Computed values

At the RPBE level, the Ti3MoGa2(1 0 0) surface in Cmmm (slab: large) shows an adsorption energy of OH by RPBE of -1.897 eV. At the r²SCAN+rVV10 level, Ba16HfSn7S32 in P1 shows a density of 4.37 g/cm³, an energy above competing phases of 12 meV/atom and a cohesive energy of 4.69 eV/atom. According to r²SCAN+rVV10, CaNi7C32O32 in R3 has a volume of 16.0 Å³/atom. At the DD-r²SCANH with spin-orbit coupling level, Cd3BeTe4 in I-42m shows a calculated band gap of 2.09 eV.